Simulation summary

crystal	symmetry	system	theory	remark	result
AlN	-	tin at the aluminum position, charge +1	PBEsol (partly with r2SCAN force constants) + T-matrix	not checked against measurements; the defect's scattering is probably a little low; a charged defect's resonance can depend on the cell's size	lowest resonant phonon-scattering frequency (sharp or broad, from the scattering phase shifts) 4.0 THz
near-interface Si vacancy, SiO2 on the polar faces of 4H SiC, model no. 4	-	6.4 Å into the 4H-SiC from interface 2, the C face, (000-1), of 4H-SiC against SiO2, at a site bonded to 4 C	DFT-HSE06	one site in one model; the defect moves or rebonds away from this site; a broken-symmetry spin state; this method missed its lab check	transition level above valence band of 4H-SiC (+1/0) 1.98 eV; transition level below conduction band of 4H-SiC (+1/0) 1.15 eV; transition level above valence band of amorphous SiO2 (+1/0) 4.52 eV; transition level below conduction band of amorphous SiO2 (+1/0) 2.95 eV; transition level above valence band of 4H-SiC (0/-1) 2.15 eV; transition level below conduction band of 4H-SiC (0/-1) 0.99 eV
TiC	Fm-3m	Cl trapped at a vacancy of Ti, Cl next to 5 Ti and 6 C, host C displaced off the lattice sites	DFT-r2SCAN	rough, from a coarse k-mesh	relaxation volume 6.7 Å³
Zr-O scission by HO2⁻(aq) (no O-O scission in the anion, ZrO2 modeled as the cluster Zr(OH)3-OZr(OH)3)	-	3 further explicit waters, etchant at 1 mol/L, a path on which the metal first binds the new group	ωB97M-V/SMD//B3LYP-D4	this method missed its lab check; includes the metal's uptake of water; the metal may hold too few waters; forms with a further bridge, which can be much lower, were left out	electronic energy of the reactant complex relative to the separated reactants -174.8 kJ/mol; electronic energy of the first transition state relative to the separated reactants (Zr-O forms) -163.7 kJ/mol; electronic energy of the first intermediate relative to the separated reactants (with the bond whole and a new group other than water on the metal) -187.3 kJ/mol; electronic energy of the second transition state relative to the separated reactants (H transfer) -184.1 kJ/mol; electronic energy of the second intermediate relative to the separated reactants (with the bond whole and a new group other than water on the metal) -199.6 kJ/mol; electronic energy of the third transition state relative to the separated reactants (H transfer) -180.6 kJ/mol
Mo	Im-3m	ordered alloy with tungsten at a site fraction x = 1/16 on the molybdenum sublattice, neutral Mo15W cell of symmetry Pm-3m, in tension along [100], other stresses relaxed	DFT-r2SCAN	-	transverse strain (along [010], at 15% tensile strain) -4.1 %
Sn diffusion along the Σ11 (113)[1-10] symmetric tilt grain boundary in fcc Rh	-	-	DFT-PBEsol	the same calculation in r2SCAN missed its lab check	migration barrier of the pair of substitutional Sn and a vacancy on Rh sites (along [1-10]) 1.43 eV; migration barrier of the pair of substitutional Sn and a vacancy on Rh sites (along [33-2]) 2.26 eV
H/4H-SiC(0001) at a coverage of one H on every surface Si site	-	etch step (*C)3Si• + ClF3(g) → (*C)3SiF + ClF2(g) (the dangling bond taking F from ClF3), 0.98 nm² cell	HSE06-D3(BJ)//r2SCAN+rVV10 with a CCSD(T) cluster correction	this method missed its lab check on barriers; a state is metallic, and so sensitive to the k-mesh; a structure isn't fully relaxed; its electronic state is in doubt; no saddle was found; on the hexagonally stacked one of this polytype's two terraces; semilocal DFT tends to lower or remove radicals' barriers	overall barrier (largest rise from any state to a later one, desorption included) 0.07 eV
a-In-Ga-O (cation ratio In:Ga = 2:1)	-	In atom (bonded to 5 O; to 6 O without the defect; 2.71 Å from the defect) at an O vacancy holding two H (charge +2; as one H on metal and a hydroxyl; the missing O was bonded to 2 In and 2 Ga; nearest metals Ga at 1.8 Å, Ga at 1.9 Å, In at 2.7 Å, In at 3.2 Å and Ga at 3.5 Å)	DFT-r2SCAN	not checked against measurements; a learned potential made the glass; includes a lasting rearrangement of the glass; without the cell's charged background, about 0.2 eV higher per unit of positive charge; with the core hole its sign may differ	initial-state In 1s binding-energy shift (relative to its element's mean in the defect-free film) 0.26 eV; initial-state In 1s binding-energy shift (relative to the same atom without the defect) 0.01 eV
SiGe (F-43m) with Mn replacing 1.56% of the Si atoms (3.7×10²⁰ cm⁻³)	-	ordered alloy, periodic array of neutral dopants, at the undoped r2SCAN lattice, no spin-orbit coupling	TASK on r2SCAN geometries	not checked against measurements; its carriers are neither clearly free nor bound; the valence band edge is ill-defined	shift on doping of the lowest level into which the valence band edge splits (majority spin) -0.244 eV; spectral weight of the lowest level into which the valence band edge splits (majority spin) 54 %; shift on doping of the second-lowest level into which the valence band edge splits (majority spin) 0.463 eV; spectral weight of the second-lowest level into which the valence band edge splits (majority spin) 44 %
amorphous Al2O3 with 7.2 OH groups/nm²	-	surface Al atom (bonded to 4 O, and to N of the adsorbate; 1.7 Å below the adsorbate-free surface's top heavy atom) beside intact adsorbed Mo(NtBu)2(NMe2)2, coverage 0.45 per nm²	r2SCAN on r2SCAN+rVV10 geometries	one small patch, and a learned potential made the glass; the surface is metastable, as it has a lower form; at best metastable, as a reacted form is lower; a bond of the surface opens	Bader charge of Al (ground state) 2.50 e; Bader charge of Al (with the core hole, counting its charge) 2.89 e
one Se atom on free-standing monolayer h-BN with a four-atom hole (one N and its three neighbours) whose 6 rim atoms each carry one H	-	-	r2SCAN+rVV10	r2SCAN+rVV10 missed the one such barrier measured; the atom probably desorbs more easily than it passes	barrier to pass through the sheet from where it lands 1.62 eV
zinc-blende Si0.5Ge0.5	-	iron at the silicon position, an ordered alloy, in its lowest form at each charge	DFT-HSE06	the spin is unsure; not checked against measurements	transition level above the valence band top at a hydrostatic volume change of -1.5% (0/-1) 0.199 eV; transition level above the valence band top at a hydrostatic volume change of +1.5% (0/-1) 0.190 eV; transition level above the valence band top at -2% biaxial strain in the (001) plane in the most favourable orientation (0/-1) 0.207 eV; transition level above the valence band top at +2% biaxial strain in the (001) plane in the most favourable orientation (0/-1) 0.131 eV; transition level above the valence band top at -1% strain under uniaxial stress along [110] in the most favourable orientation (0/-1) 0.191 eV; transition level above the valence band top at +1% strain under uniaxial stress along [110] in the most favourable orientation (0/-1) 0.178 eV